Computed values

HISS+SOC run on tungsten oxide WO₃ (space group Pm3̄m) finished: frequency of the lowest Γ-point optical mode (negative values denote imaginary frequencies) = -294.5 cm^-1
r2SCAN meta-GGA run on ZrAuIn₂ intermetallic (space group P4/mmm) finished: frequency of the lowest Γ-point optical mode (negative values denote imaginary frequencies) = 58.29 cm^-1
Tersoff (force field) run on Si₃C (space group Imm2), biaxially strained by -4.5% in the (001) plane finished: frequency of the lowest Γ-point optical mode (negative values denote imaginary frequencies) = 160.6 cm^-1
HSE06 hybrid DFT run on HfFeIrTl intermetallic (space group F4̄3m) finished: frequency of the lowest Γ-point optical mode (negative values denote imaginary frequencies) = 142.8 cm^-1
PET-OMat-S (machine-learned potential) run on Ta₄RuCo intermetallic (space group I422) finished: frequency of the lowest Γ-point optical mode (negative values denote imaginary frequencies) = 77.57 cm^-1
PET-OMat-S (machine-learned potential) run on Y4In3GaSe2 (space group Pm), +1.6% uniaxial strain along [010] finished: frequency of the lowest Γ-point optical mode (negative values denote imaginary frequencies) = 59.72 cm^-1
GGA-PBEsol run on CaPdGa₆ intermetallic (space group P4/mmm), at the lattice parameters of CaPdAl₆ finished: frequency of the lowest Γ-point optical mode (negative values denote imaginary frequencies) = 59.37 cm^-1
PET-OMat-S (machine-learned potential) run on LaGaAl (space group P63/mmc) finished: frequency of the lowest Γ-point optical mode (negative values denote imaginary frequencies) = 47.87 cm^-1
GGA-PBEsol run on Mg5Au3 (space group Cmmm) finished: frequency of the lowest Γ-point optical mode (negative values denote imaginary frequencies) = 19.70 cm^-1
GGA-PBEsol run on niobium gold carbide Nb₂AuC (space group R3̄m) finished: frequency of the lowest Γ-point optical mode (negative values denote imaginary frequencies) = 77.60 cm^-1, phonon-induced electrical resistivity parallel to the basal plane at 300 K = 20.21 μΩ cm, 300 K lattice-scattering resistivity along c = 32.51 μΩ cm, electron-phonon coupling constant λ = 0.574, mean free path le of conduction electrons at 300 K = 5.309 nm
PET-OMAD-S (machine-learned potential) run on lead cadmium telluride Pb₃CdTe₄ (space group Pmmm) finished: frequency of the lowest Γ-point optical mode (negative values denote imaginary frequencies) = -26.12 cm^-1
r2SCAN meta-GGA run on ordered In₀.₅Al₀.₅P (space group P4̄m2), under 1 GPa finished: frequency of the lowest Γ-point optical mode (negative values denote imaginary frequencies) = 62.82 cm^-1
HSE06+D3(BJ) run on CuSiO₃ (space group Pmma), +1% equibiaxial strain in (001), other strain components zero (remark: not the ground state) finished: frequency of the lowest Γ-point optical mode (negative values denote imaginary frequencies) = 42.44 cm^-1
r2SCAN meta-GGA run on indium zirconium fluoride In₂ZrF₆ (space group C2/m), under uniaxial strain of -2% in the [100] direction finished: frequency of the lowest Γ-point optical mode (negative values denote imaginary frequencies) = 10.24 cm^-1, polarization-averaged long-wavelength refractive index = 1.792
r2SCAN meta-GGA run on LuAl2Ga2N5 (space group R3m) finished: frequency of the lowest Γ-point optical mode (negative values denote imaginary frequencies) = 46.15 cm^-1, mean high-frequency relative permittivity = 5.405, polarization-averaged long-wavelength refractive index = 2.325, Δn (ne − no) = -0.110
GGA-PBEsol run on potassium mercury indium selenide KHg₂InSe₄ (space group I222), +1.5% [100]/[010] shear strain finished: frequency of the lowest Γ-point optical mode (negative values denote imaginary frequencies) = 34.13 cm^-1, mean high-frequency relative permittivity = 7.014, polarization-averaged long-wavelength refractive index = 2.648